Calculations on the gas-phase dissociative ionization e⁻ + Ta(NtBu)(NEt2)2 → Ta(NEt2)2 + NtBu⁺ (rearranged) + 2 e⁻ with r²SCAN-D4//ωB97X-D3(BJ) (remark: not checked against measurements) yield a thermodynamic threshold energy at 0 K of 11.78 eV.
With r²SCAN-D4//ωB97X-D3(BJ), we obtain for the gas-phase EI fragmentation pathway HfCl₂(OH) + e⁻ → HfCl(OH) + Cl⁺ + 2e⁻ (remark: not checked against measurements; the spin-orbit correction may lower a closed shell slightly too much) a thermodynamic threshold energy at 0 K of 18.46 eV.
With r²SCAN-D4//ωB97X-D3(BJ), we obtain for the gas-phase ion-pair formation e⁻ + SH(NEt2) → S(NEt2)⁺ + H⁻ + e⁻ (remark: not checked against measurements) a thermodynamic threshold energy at 0 K of 9.55 eV.
With PBE0-D3(BJ)//ωB97X-D3(BJ), we obtain for dissociative ionization of gaseous Mo(C₂H₄)(CO)₂ by electron impact to give Mo(C₂H₄)(CO) + CO⁺ + 2 e⁻ (remark: not checked against measurements; a ground state's spin is unsure) a thermodynamic threshold energy at 0 K of 16.18 eV.
With PBE0-D3(BJ)//ωB97X-D3(BJ), we obtain for the electron-induced dipolar dissociation of gaseous IrCl(PF₃)₂ into Cl⁻ and Ir(PF₃)₂⁺ (remark: not checked against measurements) a thermodynamic threshold energy at 0 K of 8.47 eV.
With B2GP-PLYP-D3(BJ)//ωB97X-D3(BJ), we obtain for the reaction GeHI(g) + e⁻ → GeI⁻(g) + H(g) (remark: not checked against measurements) a thermodynamic threshold energy at 0 K of 1.22 eV.
With r²SCAN-D4//ωB97X-D3(BJ), we obtain for the gas-phase dissociative electron attachment e⁻ + Mg(iPr-amd) → Mg + iPr-amd⁻ (iPr-amd: N,N'-diisopropylacetamidinato) (remark: not checked against measurements) a thermodynamic threshold energy at 0 K of 0.85 eV.
With CCSD(T)//ωB97X-D3(BJ), we obtain for the gas-phase dissociative ionization e⁻ + SiMe2(CF3) → SiMe2 + CF3⁺ + 2 e⁻ (remark: not checked against measurements) a thermodynamic threshold energy at 0 K of 11.72 eV.
Calculations on the electron-induced dipolar dissociation of gaseous TiCl₄(AsH₃) into Cl⁻ and TiCl₃(AsH₃)⁺ with PBE0-D3(BJ)//ωB97X-D3(BJ) (remark: not checked against measurements) yield a thermodynamic threshold energy at 0 K of 7.28 eV.
With PBE0-D3(BJ)//ωB97X-D3(BJ), we obtain for the gas-phase EI fragmentation pathway AlCl(PH₃) + e⁻ → Al(PH₃) + Cl⁺ + 2e⁻ (remark: not checked against measurements) a thermodynamic threshold energy at 0 K of 17.80 eV.
With r²SCAN-D4//ωB97X-D3(BJ), we obtain for the gas-phase dissociative electron attachment e⁻ + Se(iPr)2 → Se(iPr)⁻ + iPr (remark: not checked against measurements) a thermodynamic threshold energy at 0 K of 0.49 eV.
Calculations on the reaction ZrI₄(g) + e⁻ → ZrI₃⁻(g) + I(g) with PBE0-D3(BJ)//ωB97X-D3(BJ) (remark: not checked against measurements; a ground state's spin is unsure) yield a thermodynamic threshold energy at 0 K of 1.59 eV.
With CCSD(T)//ωB97X-D3(BJ), we obtain for dissociative ionization of gaseous GaH(PH₃) by electron impact to give GaH + PH₃⁺ + 2 e⁻ (remark: not checked against measurements) a thermodynamic threshold energy at 0 K of 9.99 eV.
With PBE0-D3(BJ)//ωB97X-D3(BJ), we obtain for the gas-phase dissociative electron attachment e⁻ + ReS3 → ReS2⁻ + S (remark: not checked against measurements) a thermodynamic threshold energy at 0 K of 2.44 eV.
With PBE0-D3(BJ)//ωB97X-D3(BJ), we obtain for the gas-phase dissociative ionization e⁻ + TiCl3(acac) → TiCl3⁺ + acac + 2 e⁻ (acac: acetylacetonato) (remark: not checked against measurements) a thermodynamic threshold energy at 0 K of 12.72 eV.
Calculations on the gas-phase dissociative electron attachment e⁻ + PCl2(OEt) → PCl(OEt)⁻ + Cl with ωB97M-V//ωB97X-D3(BJ) (remark: not checked against measurements) yield a thermodynamic threshold energy at 0 K of 2.52 eV.
Calculations on the gas-phase dissociative ionization e⁻ + CuCp(CNMe) → Cu(CNMe)⁺ + Cp + 2 e⁻ (CNMe: methyl isocyanide) with PBE0-D3(BJ)//ωB97X-D3(BJ) (remark: not checked against measurements) yield a thermodynamic threshold energy at 0 K of 9.17 eV.
With ωB97M-V//ωB97X-D3(BJ), we obtain for the gas-phase dissociative ionization e⁻ + PH2(vinyl) → PH(vinyl) + H⁺ + 2 e⁻ (remark: not checked against measurements) a thermodynamic threshold energy at 0 K of 16.70 eV.
Calculations on the gas-phase dissociative ionization e⁻ + SiCl2(OMe) → SiCl(OMe) + Cl⁺ + 2 e⁻ with ωB97M-V//ωB97X-D3(BJ) (remark: not checked against measurements) yield a thermodynamic threshold energy at 0 K of 15.54 eV.
Calculations on the gas-phase dissociative ionization e⁻ + HfCl2(NMe2) → HfCl(NMe2)⁺ + Cl + 2 e⁻ with ωB97M-V//ωB97X-D3(BJ) (remark: not checked against measurements) yield a thermodynamic threshold energy at 0 K of 11.81 eV.
Calculations on dissociative ionization of gaseous Ta(SH)₄ by electron impact to give Ta(SH)₃ + SH⁺ + 2 e⁻ with PBE0-D3(BJ)//ωB97X-D3(BJ) (remark: not checked against measurements; a ground state's spin is unsure) yield a thermodynamic threshold energy at 0 K of 14.20 eV.
Calculations on the electron-attachment-induced cleavage of vapor-phase NbOBr₃ into neutral NbOBr₂ and the atomic bromine anion with r²SCAN-D4//ωB97X-D3(BJ) (remark: not checked against measurements) yield a thermodynamic threshold energy at 0 K of 0.63 eV.
Calculations on the gas-phase dissociative ionization e⁻ + Ru(Me-amd) → Ru⁺ + Me-amd + 2 e⁻ (Me-amd: N,N'-dimethylacetamidinato) with B2GP-PLYP-D3(BJ)//ωB97X-D3(BJ) (remark: not checked against measurements; a ground state's spin is unsure; an atom's spin-orbit lowering may be too small) yield a thermodynamic threshold energy at 0 K of 10.12 eV.
With r²SCAN-D4//ωB97X-D3(BJ), we obtain for the gas-phase ion-pair formation e⁻ + MoO(OH)2 → Mo(OH)2⁺ + O⁻ + e⁻ (remark: not checked against measurements; a ground state's spin is unsure) a thermodynamic threshold energy at 0 K of 12.36 eV.